rhombohedral NiSn(BO3)2 in R-3, No. 148 by r2SCAN+U → 300 K effective density of valence-band states NV 1.7e+20 per cm³, spacing between the uppermost valence band and the next one of like spin 0.33 eV, depth of the opposite-spin valence-band top below the VBM 0.33 eV
Ag2Cr2VS6 in C2/m by r²SCAN → 300 K effective density of valence-band states NV 1.5e+20 per cm³, spacing between the uppermost valence band and the next one of like spin 0.00 eV, depth of the opposite-spin valence-band top below the VBM 0.02 eV
Cs3Li2UCl9 in P-3m1 by r2SCAN+U → 300 K effective density of valence-band states NV 4e+20 per cm³, spacing between the uppermost valence band and the next one of like spin 0.06 eV, depth of the opposite-spin valence-band top below the VBM 0.65 eV
monoclinic Li4CrSiO6 in C2, No. 5 by r2SCAN+U → 300 K effective density of valence-band states NV 6.8e+19 per cm³, spacing between the uppermost valence band and the next one of like spin 0.30 eV, depth of the opposite-spin valence-band top below the VBM 0.90 eV
tetragonal CaPbCu2F8 in I-4, No. 82 by r²SCAN → 300 K effective density of valence-band states NV 5.1e+20 per cm³, spacing between the uppermost valence band and the next one of like spin 0.20 eV, depth of the opposite-spin valence-band top below the VBM 0.24 eV
monoclinic K5AmO6 in C2/m, No. 12 by r²SCAN → 300 K effective density of valence-band states NV 4.5e+20 per cm³, spacing between the uppermost valence band and the next one of like spin 0.83 eV, depth of the opposite-spin valence-band top below the VBM 1.02 eV
triclinic V4OF11 in P-1, No. 2 by r2SCAN+U → 300 K effective density of valence-band states NV 2.1e+20 per cm³, spacing between the uppermost valence band and the next one of like spin 0.06 eV
KMgMnCl6 in C2/c by r2SCAN+U+rVV10 → 300 K effective density of valence-band states NV 2.3e+20 per cm³, spacing between the uppermost valence band and the next one of like spin 0.00 eV, depth of the opposite-spin valence-band top below the VBM 0.65 eV
monoclinic Np(SO4)2 in C2/m, No. 12 by r²SCAN → 300 K effective density of valence-band states NV 7.1e+20 per cm³, spacing between the uppermost valence band and the next one of like spin 0.15 eV, depth of the opposite-spin valence-band top below the VBM 0.69 eV
orthorhombic Ni6OF11 in Amm2, No. 38 by r2SCAN+U → 300 K effective density of valence-band states NV 1.3e+20 per cm³, spacing between the uppermost valence band and the next one of like spin 0.33 eV, depth of the opposite-spin valence-band top below the VBM 0.67 eV
triclinic AuSb2H4F16 in P-1, No. 2 by r2SCAN+rVV10 → 300 K effective density of valence-band states NV 9.1e+20 per cm³, spacing between the uppermost valence band and the next one of like spin 0.79 eV, depth of the opposite-spin valence-band top below the VBM 0.59 eV
monoclinic RbMgVI6 in C2, No. 5 by r2SCAN+U+rVV10 → 300 K effective density of valence-band states NV 8.4e+19 per cm³, spacing between the uppermost valence band and the next one of like spin 0.09 eV, depth of the opposite-spin valence-band top below the VBM 0.12 eV
triclinic C26H32N6NiO8 in P-1, No. 2 by r2SCAN+rVV10 → 300 K effective density of valence-band states NV 1.1e+20 per cm³, spacing between the uppermost valence band and the next one of like spin 0.32 eV, depth of the opposite-spin valence-band top below the VBM 0.31 eV
orthorhombic Rb2KCrOF5 in Fmm2, No. 42 by r2SCAN+U → 300 K effective density of valence-band states NV 4.9e+20 per cm³, spacing between the uppermost valence band and the next one of like spin 1.26 eV, depth of the opposite-spin valence-band top below the VBM 1.81 eV
monoclinic AgCrF4 in P21/c, No. 14 by r2SCAN+U → 300 K effective density of valence-band states NV 8.9e+19 per cm³, spacing between the uppermost valence band and the next one of like spin 0.43 eV, depth of the opposite-spin valence-band top below the VBM 0.24 eV
monoclinic RbK2GdCr2O8 in C2, No. 5 by r2SCAN+U → 300 K effective density of valence-band states NV 5.4e+20 per cm³, spacing between the uppermost valence band and the next one of like spin 0.05 eV, depth of the opposite-spin valence-band top below the VBM 2.19 eV